With HSE06, we obtain for a neutral antimony monovacancy (V_Sb) in Cu₃SbSe₄ (#215) (32-atom supercell, referenced to the pure elements) (remark: doubtful: it includes the strain energy of another functional's geometry) a ΔEf of 3.6 eV.
Calculations on a neutral selenium monovacancy (V_Se) (next to 3 Mo) in a sheet of NbMo₂Se₆ (27-atom supercell, referenced to the pure elements) with r²SCAN yield a ΔEf of 3.0 eV.
Calculations on a neutral H vacancy in Na3TeH (Pm-3m) (40-atom cell, from the pure elements) with HSE06 (remark: doubtful: it includes the strain energy of another functional's geometry) yield a ΔEf of 1.2 eV.
Calculations on a neutral H interstitial in Nb14RuPt (Cmmm) (32-atom cell, from the pure elements) with PET-MAD-S 1.6 (machine-learned potential) yield a ΔEf of -0.5 eV.
Calculations on a neutral germanium monovacancy (V_Ge) (next to 1 C) in SnGe₂C (#187) (32-atom supercell, referenced to the pure elements) with SevenNet-l3i5 (machine-learned potential) yield a ΔEf of 0.8 eV.
Calculations on a neutral bismuth-on-antimony antisite defect (Bi_Sb) in Pt₂BiSb (#187) (32-atom supercell, referenced to the pure elements) with MS-PBEl (remark: doubtful: it includes the strain energy of another functional's geometry) yield a ΔEf of 0.3 eV.
Calculations on a neutral antimony monovacancy (V_Sb) in ordered GaAs₀.₇₅Sb₀.₂₅ (#121) (40-atom supercell, referenced to the pure elements) with MACE-MPA-0 (machine-learned potential) yield a ΔEf of 2.2 eV.
Calculations on a neutral zirconium-on-molybdenum antisite defect (Zr_Mo) (site 3 of 3) in Zr₂TiMo₃N₆ (#149) (36-atom supercell, referenced to the pure elements) with r²SCAN yield a ΔEf of -1.1 eV.
Calculations on neutral boron at an interstitial site (Bᵢ) in TaTi₂C₂Si (#164) (48-atom supercell, referenced to the pure elements) with HSE06 (remark: doubtful: it includes the strain energy of another functional's geometry) yield a ΔEf of 1.0 eV.
Calculations on a neutral tin monovacancy (V_Sn) (next to 2 S and 4 Se) in Sn₃PtS₄Se₄ (#6) (24-atom supercell, referenced to the pure elements) with rVV10 yield a ΔEf of 3.2 eV.
Calculations on a neutral scandium interstitial (Scᵢ) in Sc₇NiCl₁₂ (#148) (40-atom supercell, referenced to the pure elements) with HSE06 (remark: doubtful: it includes the strain energy of another functional's geometry) yield a ΔEf of 1.8 eV.
Calculations on a neutral titanium monovacancy (v_Ti) in Ti₂VSi₆ (#21) (36-atom supercell, referenced to the pure elements) with PBEsol yield a ΔEf of 4.0 eV.